Simulation summary

crystal; method; result
tetragonal Nb3B2(100) on a cubic Cu(111) substrate; r2SCAN+rVV10; "work of separation 3.38 J/m²; shortest distance across 2.13 Å; contact potential -0.943 eV"
cubic V(100) on an orthorhombic RuSb2(101) substrate; r2SCAN+rVV10; "shortest distance across 2.33 Å; interface dipole -0.965 eV"